[DFT (PBEsol)] cubic AlNi2W (Fm-3m, #225), on the lattice of TiNi2Al: elastic constant C44 = 119.2 GPa, maximum spin magnetic moment on a single atom = 0.000 μB, ν (Hill average) = 0.393
[MACE-MPA-0 (machine-learned potential)] cubic RuSi2 (Fm-3m, #225) (remark: without LO-TO splitting): highest phonon wavenumber at q = 0 (without LO–TO splitting) = 265 cm⁻¹